{"compound": "intermetallic RuPtRh₂Al₈", "space_group": "C2/m, #12", "method": "PBEsol", "remark": "doubtful: it includes the strain energy of another functional's geometry", "formation energy per atom [eV/atom]": -0.61}
{"compound": "BaTiTe₃ (barium titanium telluride)", "space_group": "P6₃/mmc, #194", "method": "SevenNet-0 (machine-learned potential)", "formation energy per atom [eV/atom]": -1.16}
{"compound": "LiMnNbO4", "space_group": "Imma", "method": "revPBE", "remark": "not the ground state; doubtful", "formation energy per atom [eV/atom]": -2.15}
{"compound": "intermetallic CuAuSn₈", "space_group": "C222, #21", "method": "PBEsol", "formation energy per atom [eV/atom]": -0.07}
{"compound": "In4AlSb5", "space_group": "Cm", "method": "PBE", "remark": "doubtful: it includes the strain energy of another functional's geometry", "formation energy per atom [eV/atom]": -0.13}
{"compound": "C1 Ge1 Si1 Sn1", "space_group": "P3m1, #156", "method": "PBE", "formation energy per atom [eV/atom]": 0.42}
{"compound": "O6 Se2 Sn1", "space_group": "Pa-3, #205", "method": "optB86b-vdW", "remark": "doubtful: it includes the strain energy of another functional's geometry", "formation energy per atom [eV/atom]": -1.19}
{"compound": "double perovskite Ba₂CoMoO₆", "method": "LDA", "remark": "doubtful: it includes the strain energy of another functional's geometry", "formation energy per atom [eV/atom]": -2.68}
{"compound": "intermetallic ThPtPb", "space_group": "P-62m, #189", "method": "PBEsol", "formation energy per atom [eV/atom]": -0.75}
{"compound": "Ti₂PtPdSi₄ (titanium platinum palladium silicide)", "space_group": "Pm, #6", "method": "rVV10", "formation energy per atom [eV/atom]": -0.38}
{"compound": "Ge1 Ir3 Si3 Zr1", "space_group": "Pm, #6", "method": "PW91", "remark": "doubtful: it includes the strain energy of another functional's geometry", "formation energy per atom [eV/atom]": -0.54}
{"compound": "Cs₄BiNbCl₁₂ (cesium bismuth niobium chloride)", "space_group": "P-3m1, #164", "method": "PBE", "formation energy per atom [eV/atom]": -1.62}
{"compound": "Hf2Zr2TiN5", "space_group": "I4mm", "method": "LDA", "formation energy per atom [eV/atom]": -2.17}
{"compound": "RuCo₂IrSi₈ (ruthenium cobalt iridium silicide)", "space_group": "Pmmm, #47", "method": "r²SCAN+rVV10", "formation energy per atom [eV/atom]": -0.41}
{"compound": "intermetallic Eu₅Pt₂Ga₃", "space_group": "Cmcm, #63", "method": "PBE+U", "formation energy per atom [eV/atom]": -0.61}
{"compound": "ZrCl₄ (zirconium chloride)", "space_group": "C2/c, #15", "method": "PET-OMat-S+D3(BJ) (machine-learned potential)", "formation energy per atom [eV/atom]": -2.11, "experimental value": "ZrCl4 (P2/c): formation enthalpy = -981.1 kJ/mol"}
{"compound": "ordered Sc₀.₇₅Ga₀.₂₅N", "space_group": "R-3m, #166", "method": "PBE", "remark": "doubtful: it includes the strain energy of another functional's geometry", "formation energy per atom [eV/atom]": -1.43}
{"compound": "K₂TaNbO₆ (potassium tantalum niobium oxide)", "space_group": "Amm2, #38", "method": "LDA", "remark": "doubtful: it includes the strain energy of another functional's geometry", "formation energy per atom [eV/atom]": -2.98}
{"compound": "MgS (magnesium sulfide)", "space_group": "P6₃mc, #186", "method": "PBE", "formation energy per atom [eV/atom]": -1.44, "experimental value": "MgS (Fm-3m): formation enthalpy = -84.39 kcal/mol, or -1.83 eV/atom (298 K)"}
{"compound": "LiEuAs", "space_group": "Pnma", "method": "PBE+U", "formation energy per atom [eV/atom]": -1.04}
{"compound": "VPtSi (vanadium platinum silicide)", "space_group": "F-43m, #216", "method": "PBEsol", "formation energy per atom [eV/atom]": -0.45}
{"compound": "Cu₃AgI₄ (copper silver iodide)", "space_group": "P-43m, #215", "method": "r2SCAN", "formation energy per atom [eV/atom]": -0.34}
{"compound": "BaCuNiAs₂ (barium copper nickel arsenide)", "space_group": "I-4m2, #119", "method": "PBEsol", "remark": "doubtful: it includes the strain energy of another functional's geometry", "formation energy per atom [eV/atom]": -0.58}
{"compound": "Ge3 Mo2 Si5 Ta2", "space_group": "Amm2, #38", "method": "PBE", "formation energy per atom [eV/atom]": -0.27}